Formula, Space group, System, Functional, Remark, Smallest-magnitude principal value of the ⁸⁹Y hyperfine tensor [MHz], ⁸⁹Y principal hyperfine coupling constant (intermediate in magnitude) [MHz], Yttrium-89 principal hyperfine coupling of greatest magnitude [MHz]
cubic Y2O3, Ia-3, "Zr on Y's site next to interstitial O, charge 0, spin 1/2, on the Y site with 6 O at a mean 2.28 Å, about C1 symmetry, nucleus: Y with 6 O at 2.25 to 2.30 Å, 4.15 Å from the atom with the most spin", HSE06, this charge is never the stable one; the isotropic part lacks core polarization, -2.45, -2.51, -7.07